According to DFT (r2SCAN), Al4SiO8 in C2/m has a lattice thermal conductivity along the most conductive direction at 600 K (BTE, r2SCAN) of 18.19 W/m-K.